Ge7S3Se4 [R3m, No. 160], R3m ordered phase, 29% dissimilar pairs by PBEsol -> heat of formation -0.26 eV/atom